Simulation summary

Within r2SCAN, Pd₂Fe₄Ba₃As₆ (I4/mmm, tetragonal) is found to have a total magnetic moment per atom of 0.0 μ_B/atom. ZrAl₂S₅ (R3m, rhombohedral) was studied in r2SCAN+rVV10, where its total magnetic moment per atom equals 0.0 μ_B/atom. Within r2SCAN+U, MoV₂O₆ (P2₁/c, monoclinic) is found to have a total magnetic moment per atom of 0.4 μ_B/atom. Within r2SCAN+rVV10, AgAuTe (I4122) is found to have a total magnetic moment per atom of 0.0 μ_B/atom. Al₂Rh₂FeSc (P4/mmm, tetragonal) was studied in r2SCAN, where its total magnetic moment per atom equals 0.0 μ_B/atom. α-Ni₂P₂O₇ was studied in r2SCAN+U (remark: the magnetic order is undecided), where its total magnetic moment per atom equals 0.1 μ_B/atom. CdHgRh (Pmmm, orthorhombic) was studied in r2SCAN+rVV10, where its total magnetic moment per atom equals 0.0 μ_B/atom. VInNdN₃ (P4/mmm, tetragonal) was studied in r2SCAN (remark: 4f moments left out), where its total magnetic moment per atom equals 0.0 μ_B/atom. Al₁₆CrTi₁₅ (P4/mmm, tetragonal) was studied in r2SCAN, where its total magnetic moment per atom equals 0.0 μ_B/atom. Within r2SCAN+rVV10, Bi2CrS4 (Pnma) (remark: the magnetic order is undecided) is found to have a total magnetic moment per atom of 0.4 μ_B/atom. TiPtSF₆ (P1̄, triclinic) was studied in r2SCAN+U+rVV10, where its total magnetic moment per atom equals 0.0 μ_B/atom. FeSeF₇ (P2₁/c, monoclinic) was studied in r2SCAN+U+rVV10, where its total magnetic moment per atom equals 0.0 μ_B/atom. Within r2SCAN, Be₅ZnN₄ (P3m1, trigonal) is found to have a total magnetic moment per atom of 0.0 μ_B/atom. RuSnBaO₅ (R3m, rhombohedral) was studied in HSE06 (remark: the magnetic order is undecided), where its total magnetic moment per atom equals 0.0 μ_B/atom. Sc4PdPt (Pmc21) was studied in r2SCAN, where its total magnetic moment per atom equals 0.0 μ_B/atom. Within r2SCAN, MoTa₂N₅ (Pnma, orthorhombic) is found to have a total magnetic moment per atom of 0.0 μ_B/atom. Within r2SCAN, Nb₂TiMg (Fm3̄m, cubic) (remark: the magnetic order is undecided) is found to have a total magnetic moment per atom of 0.5 μ_B/atom. Within r2SCAN+rVV10, WPN₃ (R3m, rhombohedral) is found to have a total magnetic moment per atom of 0.0 μ_B/atom. Within r2SCAN+U, Co2InAlO6 (P21/c) is found to have a total magnetic moment per atom of 0.0 μ_B/atom. NbF₃ (I4/m, tetragonal) was studied in r2SCAN, where its total magnetic moment per atom equals 0.0 μ_B/atom. CaAl24O36 (Amm2) was studied in HSE06, where its total magnetic moment per atom equals 0.0 μ_B/atom. Within r2SCAN+rVV10, PtZnAg₂S₄ (P2₁/c, monoclinic) is found to have a total magnetic moment per atom of 0.0 μ_B/atom. Ag2ZnCoS3 (Pm) was studied in r2SCAN+rVV10, where its total magnetic moment per atom equals 0.0 μ_B/atom. Ru₂Fe₄Ba₃Ge₆ (I4/mmm, tetragonal) was studied in r2SCAN, where its total magnetic moment per atom equals 0.0 μ_B/atom. Within r2SCAN+rVV10, RuAu₂Se₃ (Pm, monoclinic) is found to have a total magnetic moment per atom of 0.0 μ_B/atom. Within r2SCAN+rVV10, AgBaCl₄ (Cmc2₁, orthorhombic) is found to have a total magnetic moment per atom of 0.0 μ_B/atom. Within r2SCAN, V3In (Cmcm) is found to have a total magnetic moment per atom of 0.0 μ_B/atom. Within r2SCAN, MoScAgO₅ (Cmce, orthorhombic) is found to have a total magnetic moment per atom of 0.0 μ_B/atom. Within r2SCAN, Ge (I41/a) is found to have a total magnetic moment per atom of 0.0 μ_B/atom. Within r2SCAN+rVV10, ScBe₂SmS₅ (Cm, monoclinic) (remark: 4f moments left out; the magnetic order is undecided) is found to have a total magnetic moment per atom of 0.0 μ_B/atom. Cu₃YO₃ (Pnna, orthorhombic) was studied in r2SCAN, where its total magnetic moment per atom equals 0.0 μ_B/atom. Within r2SCAN+rVV10, AlCu₃As₂ (P31m, trigonal) is found to have a total magnetic moment per atom of 0.0 μ_B/atom.